Simulation summary

nickel monoaluminide (Pm-3m), Mn diffusion via vacancies, replacing aluminum, with an aluminum-site vacancy as its partner by RPBE on r2SCAN geometries (remark: not checked against measurements) -> Eb(solute–vacancy), with Eb > 0 for attraction 0.01 eV